Computed values

Compound & System & Functional & Result \\
\hline
second intermediate in the aqueous oxidation of the Si-H bond of Si(SiH3)(CH3)(OH)-H (a cluster model of silicon with carbon) by peracetic acid & 3 further explicit waters, etchant at 1 mol/L, multistep oxidation; at this point: adduct & B3LYP-D4/C-PCM & d(Si–H) for the bond to the leaving group 1.478 Å \\
first intermediate in the aqueous cleavage of the Si-H bond of Si(OSiH3)(SiH3)2-H (a cluster model of silicon's native oxide) by water (helped by H3PO4) & 3 further explicit waters, etchant at 1 mol/L, associative path; at this point: adduct & B3LYP-D4/C-PCM & d(Si–H) for the bond to the leaving group 1.548 Å \\
the second transition state in the aqueous oxidation of the Si-H bond of Si(SiH3)3-H (a cluster model of silicon) by H2O2 & 1 further explicit water, etchant at 1 mol/L, multistep oxidation; at this point: H-O forms, Si-H breaks and O-O breaks & B3LYP-D4/C-PCM & d(Si–H) for the bond to the leaving group 1.536 Å; magnitude of the imaginary frequency ν‡ 473 cm⁻¹ \\
the transition state of the gas-phase oxidative addition Rh(Me-amd)(CO)2 + SiH2Cl2 → RhH(Me-amd)(SiHCl2)(CO)2 & singlet path; Me-amd: N,N'-dimethylacetamidinate & ωB97X-D3(BJ) & interatomic distance R(Si-H) of the cleaving bond 1.61 Å; breaking-bond Si-H MBO 0.63; incipient Rh–Si bond distance 2.57 Å; forming-bond Rh-Si Mayer BO 0.39; incipient Rh–H bond distance 1.73 Å; forming-bond Rh-H Mayer BO 0.35 \\
first intermediate in the aqueous oxidation of the Si-H bond of SiF3-H by ClO⁻ & 3 further explicit waters, etchant at 1 mol/L, multistep oxidation; at this point: adduct & B3LYP-D4/C-PCM & d(Si–H) for the bond to the leaving group 1.478 Å; new Si–O bond length 1.815 Å; angle θ between the newly formed bond and the bond to the leaving group (LG) 81 ° \\
gas-phase protolysis SiH(N(CH3)2)(OCH3)2 + CH3OH → Si(N(CH3)2)(OCH3)3 + H2 & - & ωB97X-D3(BJ) & bond length r(Si–H) (reactant 1, reacting bond) 1.49 Å; Mayer bond order of the reacting Si-H bond in the first reactant 0.96; atomic charge of Si in the first reactant from Hirshfeld population analysis 0.46 e; R_H–O (reacting bond in reactant 2) 0.96 Å; second-reactant Mayer bond order for the H–O bond that undergoes reaction 0.98 \\
bimolecular gas-phase exchange SiH$_3$F + BH$_3$ → SiH$_4$ + BH$_2$F & - & ωB97X-D3(BJ) & length of the newly formed Si–H bond in the first product 1.48 Å; first-product Mayer bond order for the newly created Si–H bond 0.96; partial atomic charge (Hirshfeld) on Si in product 1 0.29 e; length of the newly formed B–F bond in the second product 1.32 Å; MBO of the newly formed B–F bond in product 2 1.21; q$_{Hirshfeld}$(B) in product 2 0.26 e \\
intermediate in the aqueous oxidation of the Si-H bond of SiH2(CH3)-H (a cluster model of hydrogen-rich SiC or SiCO) by peracetic acid & 3 further explicit waters, etchant at 1 mol/L, multistep oxidation; at this point: adduct & B3LYP-D4/C-PCM & d(Si–H) for the bond to the leaving group 1.503 Å; new Si–O bond length 2.012 Å; angle θ between the newly formed bond and the bond to the leaving group (LG) 76 ° \\
transition state of the gas-phase oxidative addition Ir(Me-amd)(CO)2 + SiH2Cl2 → IrH(Me-amd)(SiHCl2)(CO)2 & singlet path; Me-amd: N,N'-dimethylacetamidinate & ωB97X-D3(BJ) & interatomic distance R(Si-H) of the cleaving bond 1.54 Å; breaking-bond Si-H MBO 0.78; incipient Ir–Si bond distance 2.55 Å; forming-bond Ir-Si Mayer BO 0.45; incipient Ir–H bond distance 2.00 Å; forming-bond Ir-H Mayer BO 0.15 \\
the transition state of the gas-phase oxidative addition NiCl2 + SiHCl3 → NiH(SiCl3)Cl2 & triplet path & ωB97X-D3(BJ) & interatomic distance R(Si-H) of the cleaving bond 3.27 Å; breaking-bond Si-H MBO 0.00; incipient Ni–Si bond distance 2.79 Å; forming-bond Ni-Si Mayer BO 0.24; incipient Ni–H bond distance 1.40 Å; forming-bond Ni-H Mayer BO 0.81 \\
gas-phase reaction Si(CH$_3$)$_3$(N(CH$_3$)$_2$) + GeH$_4$ → SiH(CH$_3$)$_3$ + GeH$_3$N(CH$_3$)$_2$ & - & ωB97X-D3(BJ) & length of the newly formed Si–H bond in the first product 1.49 Å; first-product Mayer bond order for the newly created Si–H bond 0.94; partial atomic charge (Hirshfeld) on Si in product 1 0.36 e; length of the newly formed Ge–N bond in the second product 1.84 Å; MBO of the newly formed Ge–N bond in product 2 1.00; q$_{Hirshfeld}$(Ge) in product 2 0.33 e \\
transition state for the gas-phase protolysis reaction SiH$_2$Cl$_2$ + CH$_3$SH → SiHCl$_2$SCH$_3$ + H$_2$ & singlet pathway & ωB97X-D3(BJ) & interatomic distance R(Si-H) of the cleaving bond 1.67 Å; breaking-bond Si-H MBO 0.60; interatomic distance R(H-S) of the cleaving bond 1.51 Å; breaking-bond H-S MBO 0.58; incipient Si–S bond distance 2.29 Å; forming-bond Si-S Mayer BO 0.81 \\
first transition state in the aqueous oxidation of the Si-H bond of Si(OSiH3)2(SiH3)-H (a cluster model of silicon's native oxide) by H2O2 with NH3 & 3 further explicit waters, etchant at 1 mol/L, its parts already together, multistep oxidation; at this point: Si-O forms and H transfer & B3LYP-D4/C-PCM & d(Si–H) for the bond to the leaving group 1.474 Å; magnitude of the imaginary frequency ν‡ 800 cm⁻¹; Si···O distance for the bond being formed 2.652 Å; angle between the forming bond and the leaving-group bond 72 ° \\
the reactant complex of the gas-phase protolysis SiH2(N(CH3)2)(OH) + H2O → SiH(N(CH3)2)(OH)2 + H2 & singlet & ωB97X-D3(BJ) & r_Si–H (bond cleaved in the reaction) 1.49 Å; Mayer bond order of the reaction's scissile Si–H bond 0.94; r_H–O (bond cleaved in the reaction) 0.98 Å; Mayer bond order of the reaction's scissile H–O bond 0.97; r_Si–O (bond formed during the reaction) 3.29 Å; silicon-oxygen bond order from Mayer analysis for the bond that the reaction forms 0.05 \\
intermediate in the aqueous oxidation of the Si-H bond of Si(SiH3)3-H (a cluster model of silicon) by H2O2 & 4 further explicit waters, etchant at 1 mol/L, multistep oxidation; at this point: adduct & B3LYP-D4/C-PCM & d(Si–H) for the bond to the leaving group 1.496 Å; new Si–O bond length 2.033 Å; angle θ between the newly formed bond and the bond to the leaving group (LG) 85 ° \\
intermediate in the aqueous oxidation of the Si-H bond of Si(SiH3)F2-H (a cluster model of silicon) by H2O2 with F⁻ & 3 further explicit waters, etchant at 1 mol/L, its parts already together, multistep oxidation; at this point: adduct & B3LYP-D4/C-PCM & d(Si–H) for the bond to the leaving group 1.490 Å; new Si–O bond length 1.820 Å; angle θ between the newly formed bond and the bond to the leaving group (LG) 83 ° \\
the intermediate in the aqueous cleavage of the Si-H bond of SiH2(SiH3)-H (a cluster model of silicon) by water (helped by NH3) & 3 further explicit waters, etchant at 1 mol/L, associative path; at this point: adduct & B3LYP-D4/C-PCM & d(Si–H) for the bond to the leaving group 1.498 Å; new Si–O bond length 1.948 Å; angle θ between the newly formed bond and the bond to the leaving group (LG) 88 ° \\
intermediate in the aqueous cleavage of the Si-H bond of Si(OH)3-H by HF2⁻ with NH4⁺ & 3 further explicit waters, etchant at 1 mol/L, its parts already together, associative path; at this point: adduct & B3LYP-D4/C-PCM & d(Si–H) for the bond to the leaving group 1.478 Å; new Si–F bond length 1.781 Å; angle θ between the newly formed bond and the bond to the leaving group (LG) 89 ° \\
gas-phase reaction SiH$_2$Br$_2$ + H$_2$ → SiH$_3$Br + HBr & - & ωB97X-D3(BJ) & length of the newly formed Si–H bond in the first product 1.48 Å; first-product Mayer bond order for the newly created Si–H bond 0.95; partial atomic charge (Hirshfeld) on Si in product 1 0.31 e; length of the newly formed H–Br bond in the second product 1.42 Å; MBO of the newly formed H–Br bond in product 2 0.99 \\
the second transition state in the aqueous cleavage of the Si-H bond of Si(OSiH3)2(SiH3)-H (a cluster model of silicon's native oxide) by OH⁻ with N(CH3)4⁺ & 3 further explicit waters, etchant at 1 mol/L, its parts already together, associative path; at this point: Si-H breaks & B3LYP-D4/C-PCM & d(Si–H) for the bond to the leaving group 2.333 Å; magnitude of the imaginary frequency ν‡ 71 cm⁻¹ \\
third transition state in the aqueous cleavage of the Si-H bond of Si(CH3)3-H (a cluster model of hydrogen-rich SiC or SiCO) by OH⁻ & 3 further explicit waters, etchant at 1 mol/L, associative path; at this point: H transfer & B3LYP-D4/C-PCM & d(Si–H) for the bond to the leaving group 3.379 Å; magnitude of the imaginary frequency ν‡ 836 cm⁻¹ \\
intermediate in the aqueous cleavage of the Si-H bond of SiH(SiH3)F-H (a cluster model of silicon) by water & 3 further explicit waters, in pure water, associative path; at this point: adduct & B3LYP-D4/C-PCM & d(Si–H) for the bond to the leaving group 1.491 Å; new Si–O bond length 1.890 Å; angle θ between the newly formed bond and the bond to the leaving group (LG) 90 ° \\